DFT results

r2SCAN predicts that a (010)-oriented surface of monoclinic strontium gallate [P2<sub>1</sub>/c, monoclinic] (top layer O, then 2 O, from the bulk band edges) has an electron affinity of 3.78 eV.
r2SCAN gives the (110) surface of La5Ti5O17 [Pnnm] (ending in O over O (out of Ti2O4), La, half a plane of O, half a plane of O and Ti and, on the other side, ending in half a plane of O over half a plane of O, Ti2O3 (out of Ti2O4), O, 2 La and Ti2O4) a mean surface energy of 1.32 J/m² and a mean tensile surface stress averaged over directions of 1.6 N/m.
r2SCAN+rVV10 gives a (011)-oriented surface of orthorhombic K<sub>2</sub>Na(CO<sub>3</sub>)(HCO<sub>3</sub>)·2H<sub>2</sub>O [Pnma, orthorhombic] (top layer OH, then H) a surface energy of 0.37 J/m2.
r2SCAN gives Li migration by the interstitial mechanism in GaN [P63mc] (wurtzite, charge +1) a migration barrier (along [0 0 1]) of 1.18 eV and a upper bound on the migration barrier (in all three dimensions) of 1.36 eV.
r2SCAN gives the (001) surface of LaMoAsO [P4/nmm] (ending in As over 2 Mo and, on the other side, ending in La over 2 O) a mean surface energy of 1.36 J/m² and a mean tensile surface stress averaged over directions of 0.1 N/m.
r2SCAN+rVV10 with HSE06 band edges predicts that the v<sub>Sc</sub> defect in orthorhombic ScInS<sub>3</sub> [Cmc2<sub>1</sub>, orthorhombic] (at the chemical potential limit most favorable to the defect) (remark: further charges may be stable) has a formation energy with Fermi level in mid gap of 1.88 eV.
r2SCAN with HSE06 band edges gives the v<sub>Dy</sub> defect in cubic dysprosium oxide [Ia-3, cubic] (under growth conditions most conducive to the defect, on the 8a site at (0, 0, 0)) a formation energy with Fermi level in mid gap of 2.65 eV.
HSE06 gives the Mg<sub>Si</sub> defect in 3C-silicon carbide an emission width at 300 K (electron capture at charge -1) of 0.43 eV.